compound  symmetry  system  expt.  functional  computed E_g [eV]
Hf2SnO  Fdd2, #43  at p = 6 GPa  -  MS-PBEl  0.00
Mg2Cd3AuCu2  C222  -  -  HSE06 hybrid DFT  0.00
CdB2O4  I4/m  on the lattice of MgB2O4  -  HSE06 hybrid DFT  4.57
Ga2AsSb  R3m, #160  under biaxial strain of -1% in the (10-10) plane  unstrained GaAs0.5Sb0.5 (alloy, F-43m): band gap 0.81 eV  DFT (PBEsol)  0.00